Computed values

* Y(OH)(H2O)7²⁺ (aq), singlet complex with a dodecahedral structure: ωB97M-V/SMD//B3LYP-D4 with 12 explicit outer waters mean total intrinsic atomic orbital charge on the outer waters 0.41 e
* the reaction MoO(NH3)Cl3* → MoOCl3* + NH3* on Mo/N-terminated β-Mo2N(001): rev-vdW-DF2 (remark: this method puts whole depositions too far uphill; the program warned about an electronic state) reaction energy (each species adsorbed separately) -0.12 eV
* Ce-doped m-Hf0.25Zr0.75O2 (P21/c), 6.25 cat% Ce, fully relaxed, single Zr23Hf7Ce2O64 SQS: r2SCAN+rVV10 mean static permittivity (at fixed strain) 20.1, lowest principal static permittivity (at fixed strain) 16.6, middle principal static permittivity (at fixed strain) 20.9, highest principal static permittivity (at fixed strain) 22.7
* amorphous Si3N4 with 4.3 NH2 and 4.3 NH per nm², reaction [C5HF6O2]* + MoCl5 → Cl* + [C5HF6O2]MoCl4 at a full inhibitor layer of hexafluoroacetylacetone (enol) (bound by Hhfac + NH2* → C5HO2F6* + NH3; 1.7 per nm²), less one molecule per cell,, 1.16 nm² cell: r2SCAN+rVV10 (remark: not checked against measurements; its edge-sharing tetrahedra may be unusually reactive; one patch of a glass that a learned potential made; other bonds change too; the slab has a lower form) reaction energy (from the separated reactants to the adsorbed products) -1.25 eV, reaction energy (from the separated reactants to the separated products) -0.23 eV
* amorphous SiCN:H dielectric whose H atomic fraction is 21% (represented by Si46N32C26H28), reaction Si-C + NH3 → Si-NH2 + H-C of one molecule with one Si-C bond, average of 3 typical bonds: r2SCAN+rVV10 (remark: barely checked against measurements; the glass is a bond-switching model; this glass's gap and easiest reactions may be those of defects; probably about 0.2 eV too low, to judge by coupled cluster on molecules; many such bonds gave no path; at some sites a higher saddle may lie on the way) transition-state energy (relative to the free gas and the empty glass) 1.96 eV
* α-cristobalite SiO2(101) with 2.4 OSiMe3 and 2.4 OH per nm², etch step (*O)Si(CH3)3 + HF(g) + NH3(g) → *OH + NH3(g) + SiF(CH3)3(g) (HF breaking the last Si-O back bond, with NH3 as the proton's relay), 1.63 nm² cell: r2SCAN+rVV10 Si-F distance at the transition state (a bond that the reaction forms) 1.72 Å, N-H distance at the transition state (a bond that the reaction forms) 1.04 Å, O-H distance at the transition state (a bond that the reaction forms) 2.10 Å, F-H distance at the transition state (a bond that the reaction breaks) 1.68 Å, N-H distance at the transition state (a bond that the reaction breaks) 1.03 Å, Si-O distance at the transition state (a bond that the reaction breaks) 1.96 Å
* O vacancy in the vicinity of the a-In3GaZn2O8/a-HfO2 interface, d = 0.4 Å from interface 1 into a-HfO2, first shell 2 Hf / 1 In / 1 Zn: TASK (remark: one site in one model; a metastable level in HSE06; includes a wider rearrangement of the stack; not converged with the cell's size; a lower structure may be missing; the same calculation in HSE06 missed its lab check) transition level above valence band of amorphous In3GaZn2O8 (+2/+1) 1.56 eV
* AlN (wurtzite), Sr content 8.33% and Sn content 8.33% of cation sites, fully relaxed, single Al40Sr4Sn4N48 SQS: r2SCAN+rVV10 mean Bader charge of Al 2.49 e, mean Bader charge of Sr 1.41 e, mean Bader charge of Sn 2.04 e, mean Bader charge of N -2.36 e
* substitutional defect Au_Se in an unsupported 2H-MoSe2 sheet one monolayer thick: r2SCAN+rVV10+SOC (remark: such values missed their lab check) transition level above valence band (+1/0) 0.43 eV, transition level below conduction band (+1/0) 1.03 eV, transition level relative to the vacuum level (+1/0) -5.05 eV, transition level above valence band (0/-1) 1.27 eV, transition level below conduction band (0/-1) 0.20 eV, transition level relative to the vacuum level (0/-1) -4.21 eV
* tetragonal Os2Al3 (space group I4/mmm): r2SCAN + Boltzmann transport (remark: this method missed its lab check) phonon-limited resistivity at 295 K (along a) 9.92 μΩ cm, phonon-limited resistivity at 295 K (along c) 40.5 μΩ cm, phonon-limited resistivity at 295 K (averaged over directions) 13.3 μΩ cm
* non-crystalline In–Ga–Zn oxide with [In]:[Ga]:[Zn] = 1:1:4, O atom (neighbours Zn at 1.98 Å (which has 4 O), Zn at 1.98 Å (4 O), Zn at 2.04 Å (5 O), In at 2.27 Å (6 O)), sample 4, generated by quenching, no defect introduced, smeared by 1 eV, energy axis anchored to the peak position measured for ZnO: r2SCAN with half a core hole (remark: such values missed their lab check; a learned potential made the glass) onset of the O K-edge absorption (where the cross-section reaches 0.25 Mb) 531.51 eV, centroid of the O K-edge absorption (over 528 to 548 eV) 538.66 eV, peak energy of the O K-edge absorption (1st of 3 peaks) 534.2 eV, peak energy of the O K-edge absorption (2nd of 3 peaks) 538.4 eV, peak energy of the O K-edge absorption (3rd of 3 peaks) 540.8 eV
* corundum (Al2O3), complex of an Al monovacancy and a substitutional F impurity at the O site, energetically preferred configuration in each charge state: DD-r2SCAN (remark: not checked against measurements) relaxation volume (charge -2, Fermi level at the valence band top) 4.3 Å³, relaxation volume (charge -2, Fermi level at the conduction band bottom) -11.8 Å³, slope of the formation energy with tensile biaxial strain in the (001) plane (charge -2, Fermi level at the valence band top) -208 meV/%, slope of the formation energy with tensile strain under uniaxial stress along [100] (charge -2, Fermi level at the valence band top, minimum over orientations) -81 meV/%, slope of the formation energy with tensile strain under uniaxial stress along [100] (charge -2, Fermi level at the valence band top, maximum over orientations) -62 meV/%
* low-density non-crystalline InGaZnO4 (mass density 5.24 g/cm³), O atom (bonded to 1 In, 1 Ga and 1 Zn at 1.80 to 2.10 Å), defect-free, melt-quenched sample 2: r2SCAN with semicore states (remark: such values missed their lab check; a learned potential made the glass) quadrupole coupling C_Q of ¹⁷O 4.79 MHz
* SrTiO3 with the perovskite structure, (001) film at 0% biaxial strain, space group Cc, pseudocubic axes a ≤ b: DFT-PBEsol (remark: not checked against measurements; functionals disagree on how polar it is; its symmetry isn't settled; omits the quantum motion that keeps real SrTiO3 non-polar) mean polar displacement of Ti along a 0.053 Å, mean polar displacement of Ti along b 0.052 Å, mean polar displacement of Ti along c 0.051 Å
* single Ga atom on freestanding monolayer h-BN with a single B vacancy whose 3 rim atoms are exchanged for O, adsorption site, 71-atom periodic sheet: HSE06+rVV10 on r2SCAN+rVV10 geometries highest filled level relative to the vacuum (on the atom's side) -2.89 eV, lowest empty level relative to the vacuum (on the atom's side) -1.70 eV
* a free-standing (001) film of 12 cation layers cut from polar orthorhombic (Pca21) HfO2, polar axis c, with 2 H2O taken up on each face and 1 × (H⁺ taken off on the positive face and H⁺ added on the negative face) per 26 Å² cell: r2SCAN+rVV10 (remark: not checked against measurements; sensitive to the arrangement of H; the k-mesh can miss a band edge) ionisation energy (polarization's positive face) 6.03 eV, ionisation energy (polarization's negative face) 4.72 eV, electron affinity (polarization's positive face) 1.95 eV, electron affinity (polarization's negative face) 0.64 eV, calculated band gap (counting any surface states) 4.08 eV
* Pb-substituted rutile TiO2 (8-f.u. supercell, 1 Pb_Ti, 1 oxygen vacancy), minimum-energy arrangement among those tried, cell and ions relaxed to zero stress, Cm, a ≤ b along the undistorted rutile axes, single-domain state, fixed cell, 0 K: DFT (LDA) (remark: the same calculation in r2SCAN+rVV10 missed its lab check; the rutile cell is partly reconstructed; the cell is polar, so this may be a frozen ferroelectric's response; undoped rutile TiO2 comes out much too soft) lowest principal static permittivity 48.5, middle principal static permittivity 51.8, highest principal static permittivity 63.7
* Hf0.5Zr0.5O2 on SiO2 (both amorphous), O atom (bonded to 2 Si at 1.63 to 1.64 Å with an angle of 129°; 6.0 Å into the amorphous SiO2 from the interface) in a stack: PBEsol ΔSCF on HSE06 geometries (remark: atoms' shifts narrowly missed their lab check; one small model of the interface; includes this model's interface dipole) core-level O 1s binding-energy shift (relative to the mean line inside the amorphous Hf0.5Zr0.5O2) 1.74 eV, initial-state part of the O 1s shift (relative to the mean line inside the amorphous Hf0.5Zr0.5O2) 0.08 eV, final-state (screening) part of the O 1s shift (relative to the mean line inside the amorphous Hf0.5Zr0.5O2) 1.66 eV
* the aqueous cleavage of the Si-N bond of Si(OH)3-NH2 (a cluster model of silicon nitride) by water (helped by NH3), 3 further explicit waters, etchant at 1 mol/L, associative path: ωB97M-V/C-PCM//B3LYP-D4 (remark: this method missed its lab check; in ωB97M-V/SMD it lies below a neighboring minimum, so is no barrier from that side) Gibbs energy of the second transition state relative to the separated reactants (H transfer, 25 °C) 22.5 kJ/mol
* tetragonal-phase HfO2 (P42/nmc) with substitutional nitrogen on 3.12% of the anion sublattice and 1.56% of oxygen sites left empty as compensating vacancies, lattice-matched to the (001) plane of the polar phase at +2% biaxial strain, in its own lowest-energy orientation, Hf32O61N2 supercell: HSE06 on r2SCAN+rVV10 geometries (remark: not checked against measurements; the tetragonal cell is distorted, and is tetragonal only on average) calculated band gap (counting any defect levels) 5.25 eV
* O3≡Si• dangling bond near the SiO2/Si0.75Ge0.25(001) interface, with the Si0.75Ge0.25 pseudomorphically strained to Si, 3.6 Å into the amorphous SiO2 from interface 2, total charge 0, reaction: Si-H + H2O → Si-OH + H2: DFT-r2SCAN (remark: one path at one site in one model; the products have a lower arrangement; not checked against measurements) energy of the final state relative to the neutral passivated site alone and H2O in the gas -0.78 eV
* rhombohedral GeTe, substitutional Bi impurity at the Te site, each chemical potential set to the energy per atom of the pure element: DFT-HSE06 (remark: not checked against measurements) formation energy with Fermi level in mid gap 0.69 eV, most stable charge with Fermi level in mid gap -1 e, formation energy with Fermi level at valence band top (charge -1) 1.05 eV
* the gas-phase ion-pair formation e⁻ + (SiF3)2O → SiF3O⁻ + SiF3⁺ + e⁻, parent molecule: hexafluorodisiloxane: CCSD(T)//ωB97X-D3(BJ) (remark: not checked against measurements) thermochemical threshold energy at 0 K 11.14 eV
* the aqueous cleavage of the Si-O bond of SiF3-OSi(OH)3 (a cluster model of SiO2) by water, 3 further explicit waters, in pure water, associative path: PBE0-D3(BJ)/SMD//B3LYP-D4 (remark: this method missed its lab check) Gibbs energy barrier at 25 °C (largest rise from the reactants or any minimum reached first) 28.9 kJ/mol, log10 of the Eyring rate per bond in s⁻¹ (25 °C, in pure water) 7.7
* single Mn adatom on a defect-free, free-standing h-BN monolayer, at the top of the penetration barrier: r2SCAN+rVV10 deformation energy of the sheet 11.91 eV
* 2×1 reconstruction of the Si0.5Ge0.5 (100) surface terminated with one hydrogen per dimerized atom, PH3 adsorbed, surface cell area 1.22 nm²: transition-state theory on optB88-vdW//r2SCAN+rVV10 (remark: not checked against measurements; one random arrangement of the alloy) log10 of the rate constant of molecular desorption in s⁻¹ (150 °C) 12.2, log10 of the rate constant of molecular desorption in s⁻¹ (250 °C) 12.6, log10 of the rate constant of molecular desorption in s⁻¹ (350 °C) 12.8, log10 of the rate constant of molecular desorption in s⁻¹ (450 °C) 13.0
* tetragonal (P42/nmc) ZrO2 co-doped with Y on 6.25% and Sc on 6.25% of the cation sites, with compensating vacancies on 3.12% of the O sites, fully relaxed, single Zr28Y2Sc2O62 SQS: DFT (LDA) (remark: the same calculation in r2SCAN+rVV10 missed its lab check; a more distorted form of the stress-free polar phase is lower) energy relative to the polar Pca21 phase -42.4 meV per formula unit
* gas-phase DEA reaction C5F10O + e⁻ → CF3C(O)C(CF3)2 + F⁻, parent molecule: perfluoro(3-methyl-2-butanone): r2SCAN-D4//ωB97X-D3(BJ) (remark: not checked against measurements) thermochemical threshold energy at 0 K 0.93 eV
* aqueous half-reaction [Co(C6H5N3)(H2O)5]³⁺ + e⁻ ⇌ [Co(C6H5N3)(H2O)5]²⁺, ligand, in any protonation state: benzotriazole: PBE0-D3(BJ)/SMD//B3LYP-D4 with no outer waters and a literature proton hydration energy (remark: the same calculation in ωB97M-V/SMD missed its lab check; the method's mean absolute error on like measurements is 0.38 V) standard reduction potential vs SHE 2.62 V
* gas-phase ion-pair formation e⁻ + GaCl2(NHtBu) → GaCl(NHtBu)⁺ + Cl⁻ + e⁻: PBE0-D3(BJ)//ωB97X-D3(BJ) (remark: not checked against measurements) thermochemical threshold energy at 0 K 7.66 eV
* diamond cubic Si (space group Fd-3m), B on Si's site next to interstitial F, charge 0, C1 but nearly Cs symmetry, atom: the defect's B, with 4 Si as neighbours: DFT-r2SCAN single-atom (Einstein) wavenumber (stiffest axis, with all other atoms held) 622 cm-1, single-atom (Einstein) wavenumber (middle axis, with all other atoms held) 569 cm-1, single-atom (Einstein) wavenumber (softest axis, with all other atoms held) 555 cm-1
* Cl-precovered Mo(321) (9.0 Cl per nm²) with adsorbed HCl, supercell area of 1.11 nm²: optB88-vdW//rev-vdW-DF2 (remark: the same calculation in rev-vdW-DF2 missed its lab check on clean surfaces) adsorption energy (negative if bound) -0.26 eV